amorphous In-Ga-Zn-O (In:Ga:Zn = 1:3:6), Zn atom (bonded to 4 O; to 5 O without the defect; 2.91 Å from the defect) at an O vacancy (charge 0; the missing O was bonded to 1 Ga and 3 Zn; nearest metals Zn at 1.4 Å, Zn at 1.6 Å, Zn at 2.0 Å, Ga at 2.5 Å and Zn at 2.9 Å)
functional: DFT-r2SCAN
remark: not checked against measurements; a learned potential made the glass; with the core hole its sign may differ
initial-state Zn 1s binding-energy shift (relative to its element's mean in the defect-free film): 0.17 eV
initial-state Zn 1s binding-energy shift (relative to the same atom without the defect): 0.15 eV

amorphous SiOCN (hydrogen content 11 at.%, cell composition Si₄₀O₄₀N₁₈C₁₀H₁₄), reaction Si-C + H2 → Si-H + H-C of one molecule with one Si-C bond, at one 1.84 Å bond picked as typical, with the attacked Si bonded to 1 O, 2 N and 1 C, and the leaving C to 2 H and 2 Si at angles of 106°, 113° and 114° to the bond, with the molecule beside it, before it reacts
functional: r2SCAN+rVV10
remark: the glass is a bond-switching model
distance from the attacked Si to the leaving C: 1.84 Å
distance from the attacked Si to the molecule's attacking H: 5.56 Å
distance from the molecule's attacking H to the transferred H: 0.75 Å
distance from the leaving C to the transferred H: 5.42 Å

cyclo[CH(SiI2)CHCHCHCH] adsorbed on Si-terminated C49-TiSi2(021) (axes a < c < b)
functional: optB88-vdW//rev-vdW-DF2
remark: the same calculation in rev-vdW-DF2 missed its lab check; some starts fell apart, so it may be short-lived
formation energy (against HI(g), SiH4(g), CH4(g) and H2(g)): 3.09 eV

initially bare monoclinic HfO₂ (1̄11) surface at a HBr coverage of 6.9 nm⁻², periodic surface cell, 1.31 nm² in area
functional: r2SCAN+rVV10
remark: a rebuilt layer, which a real surface needn't reach
number of broken back bonds in the cell: 6

3C-SiC (space group F-43m), O on C's site next to a vacancy of C, 3C polytype, charge +1, spin 1/2, about Cs symmetry, nucleus: Si with 4 C at 1.88 to 1.91 Å, 3.06 Å from the atom with the most spin, mean of 2 alike
functional: DFT-HSE06
remark: the isotropic part lacks core polarization
principal ²⁹Si hyperfine value (smallest in size): -6.60 MHz
principal ²⁹Si hyperfine value (middle in size): -6.78 MHz
principal ²⁹Si hyperfine value (largest in size): -10.4 MHz

CSb₃Zr₅ (space group P6₃/mcm, #193), crystal structure from r2SCAN
functional: DFT-r2SCAN
mean Fermi velocity: 2.58 ×10⁵ m/s

phosphosilicate glass (PSG) with P:Si = 1:8 (Si₃₂P₄O₇₄ model), reaction Si-O + HBr → Si-Br + H-O of one molecule with one Si-O bond, one representative site, d(Si–O) = 1.61 Å, ∠Si–O–Si = 158°, attacked Si bound to 4 O, leaving O to 2 Si
functional: transition-state theory on r2SCAN+rVV10
remark: not checked against measurements; the glass is a bond-switching model; no tunnelling or back reaction
log10 of the prefactor in s⁻¹ (including the zero-point term, 25 °C): 11.1
log10 of the rate constant in s⁻¹ (once the molecule is beside the bond, 400 °C): -4.1
log10 of the rate per bond in s⁻¹ (in equilibrium with the gas at 1 bar, 400 °C): -10.4
log10 of the prefactor in s⁻¹ (including the zero-point term, 400 °C): 11.6
log10 of the rate constant in s⁻¹ (once the molecule is beside the bond, 900 °C): 2.7
log10 of the rate per bond in s⁻¹ (in equilibrium with the gas at 1 bar, 900 °C): -3.8

Mo(PhMe) adsorbed on Mo(110)
functional: RPBE//rev-vdW-DF2
remark: the same calculation in rev-vdW-DF2 missed its lab check
formation energy (against Mo(s), CH4(g) and H2(g)): 8.09 eV

MoO adsorbed on Si-terminated tetragonal MoSi2(112) precovered with 12.1 O per nm², 1.24 nm² cell
functional: rev-vdW-DF2
remark: this method missed its lab check on clean surfaces; the surface itself rearranges; the layer rearranges into a higher form than its reference, and a lower one may exist; an adsorbed atom has sunk below the surface; the layer has a lower arrangement that the search missed; may include a further rebuilding of the surface
formation energy (against Mo(s), H2O(g) and H2(g)): 0.83 eV
change in adsorption energy from the clean surface (positive if weaker): 1.45 eV

Ir (space group Fm3̄m, #225), point defect Ti_Ir
functional: DFT-r2SCAN
remark: not checked against measurements
solution energy (against bulk Ti): -2.97 eV

an isolated pair of neutral Te and Hf atoms, lowest electronic state found, spin-unrestricted
functional: scalar-relativistic r2SCAN
expectation value of S² (0.9 Å apart): 0.00
expectation value of S² (1 Å apart): 0.00
expectation value of S² (1.1 Å apart): 2.01
expectation value of S² (1.2 Å apart): 2.09
expectation value of S² (1.3 Å apart): 2.15
expectation value of S² (1.4 Å apart): 2.27

GaSb (space group F4̄3m, #216), shear displacement of 1/6[112̄] across the (111) slip plane, glide set, 3% normal extension of the slip plane, enthalpy-type fault energy at the fixed normal stress this strain produces
functional: DFT-r2SCAN
slip vector length: 2.504 Å